NdAsTe (I4/mmm, No. 139) was studied in PBE (remark: 4f moments left out), where its net magnetization equals 0.0 Bohr magnetons per atom.
Within DD-r2SCANH with spin-orbit coupling, alpha-thorium chloride is found to have a difference between the lowest direct and fundamental band gaps (E_dir − Eg) in DD-r2SCANH of 0.09 eV.